First-principles data

Sc$_{6}$AgTe$_{2}$ (scandium silver telluride) (#189), (10$\bar{1}$0) facet, 6.7 Å thick film; r2SCAN; vacuum work function 3.31 eV
AuTe2Cl (No. 8), (0 1 0) facet, 8.0 Å film; r2SCAN; surface energy 0.25 J m-2
Fe-Ni compound FeNi$_{6}$ (#139); PBEsol+DMFT; highest long-lived on-site d-electron moment in the paramagnetic (PM) phase 2.189 Bohr magnetons; largest equal-time local magnetic moment of any d shell 2.586 Bohr magnetons
Au2Zn2In (I4/mmm), Pb substituting for In, 1 in 5; PBEsol; density of states N(E) averaged over approximately E$_{F}$ ± 0.4 eV 0.299 states/eV per atom
PtBiSb (platinum bismuth antimonide) (#198), neutral antisite Sb on the Bi sublattice, supercell size: 24 atoms; TM; density of states N(E) averaged over approximately E$_{F}$ ± 0.4 eV 0.275 states/eV per atom
Y-Sc-Ag-In compound YScAgIn (#216), neutral antisite Y on the In sublattice, 32-atom simulation cell, with respect to the elemental phases; PET-OMat-S (machine-learned potential); E$_{form}$ 2.38 eV
ordered Cd$_{0.2}$Hg$_{0.8}$S (#8), (0 1 0) facet, 8.3 Å thick film; PBEsol; valence band maximum below the vacuum level 5.63 eV
Sr-Pd-Ag compound SrPd$_{4}$Ag (#216); PBEsol+DMFT; highest long-lived on-site d-electron moment in the paramagnetic (PM) phase 0.054 Bohr magnetons; largest equal-time local magnetic moment of any d shell 0.586 Bohr magnetons
BaVNiP$_{2}$ (barium vanadium nickel phosphide) (#119); PBEsol; heat of formation -0.94 eV atom⁻¹
V2Ir3Pt3 (P-6m2), Mo substituting for V (site 2 of 2), 1 in 6; MS1; density of states N(E) averaged over approximately E$_{F}$ ± 0.4 eV 0.846 states/eV per atom
Ta4MoS10 (R3m), V substituting for Ta (site 4 of 4), 25% V; PBEsol+DMFT; highest long-lived on-site d-electron moment in the paramagnetic (PM) phase 0.556 Bohr magnetons; largest equal-time local magnetic moment of any d shell 1.835 Bohr magnetons
Sr-Mg-Zn-In compound SrMg$_{2}$Zn$_{2}$In$_{2}$ (#166); GAM; density of states N(E) averaged over approximately E$_{F}$ ± 0.2 eV 0.368 states/eV per atom
NbCr2Se6 (C2/m), neutral B interstitial, 27-atom cell; r2SCAN+rVV10; maximum change in position of a host atom 0.427 Å
Ca-Y-Cu compound CaY$_{2}$Cu (#123); HSE06; theoretical band gap 0.00 eV
RuSbAs (#14), (0 1 0) facet, 16.1 Å thick film; HSE06; electron affinity (EA) 4.68 eV
CuAs$_{2}$Se (#156), 2D sheet, 1L; LDA; cleavage energy E$_{cl}$ 0.78 J m-2